Within r²SCAN, the (211) surface of BaPd2P4 in I4/mmm (remark: on (211), with the saddle 0.11 eV below the gas) is found to have a barrier to splitting gaseous H2S in r2SCAN of 0.00 eV.
Within r²SCAN, the (111) FePd6Au surface in #225 (remark: on the FePd3 side of (111), with the saddle 0.78 eV below the gas) is found to have a barrier to splitting gaseous H2S in r2SCAN of 0.00 eV.
the (0001) YPt3Al2 surface in #194 was studied in the study of a molecule's splitting in DFT (r2SCAN, on a path from the gas that only a learned potential relaxed) (remark: on the Y side of (0001)), where its barrier to splitting gaseous H2S in r2SCAN equals 0.00 eV.
the (11-20) Nb2Ni3Ga surface in #194 was studied in r²SCAN (remark: on (11−20), with the saddle 0.93 eV below the gas), where its barrier to splitting gaseous H2S in r2SCAN equals 0.00 eV.
the (112) DyPdIn5 surface in #123 was studied in r²SCAN (remark: on (112), with the saddle 0.30 eV below the gas), where its barrier to splitting gaseous H2S in r2SCAN equals 0.00 eV.
Within r²SCAN, the (10-1) Ca2Pd9Ge3 surface in #15 (remark: on (10−1), with the saddle 0.64 eV below the gas) is found to have a barrier to splitting gaseous H2S in r2SCAN of 0.00 eV.
the (301) ZrPd4Au4 surface in #139 was studied in r²SCAN (remark: on (301), with the saddle 0.80 eV below the gas), where its barrier to splitting gaseous H2S in r2SCAN equals 0.00 eV.
Within r²SCAN, the (001) Ce4Pd3Bi8 surface in #115 (remark: on the Ce side of (001), with the saddle 0.49 eV below the gas) is found to have a barrier to splitting gaseous H2S in r2SCAN of 0.00 eV.